{"formula": "an O vacancy holding one H in amorphous In-Ga-Zn oxide (In:Ga:Zn = 4:2:3)", "xc": "r²SCAN", "remark": "a learned potential made the glass; not checked against measurements; in r2SCAN it would probably ionise first at some sites", "std. dev. of the lowest single-hop energy barrier over sites, H migration among metal sites, charge state +1 [eV]": 0.48}
{"formula": "H interstitial in an amorphous Sn-Zn mixed oxide (Sn:Zn = 2:1 by moles of metal)", "xc": "HISS", "remark": "a learned potential made the glass; not checked against measurements; in r2SCAN it would probably ionise first at most sites; a larger cell would probably lower r2SCAN's barrier at some sites", "std. dev. of the lowest single-hop energy barrier over sites, H migration among metal sites, charge state -1 [eV]": 0.42}